Calculated properties

Co3S4 in Fd-3m (on the r2SCAN structure) was studied in RPA (remark: from ferromagnetic hcp Co), where its ΔE_f equals -0.47 eV atom⁻¹. When it is measured, the formation enthalpy is -359.2 kJ/mol (298 K).